DFT results

A Rh-for-C substitution in β-SiC (q = +1) was studied in r²SCAN, where its on-site force constant of Rh (in any direction) equals 23.5 eV/Å².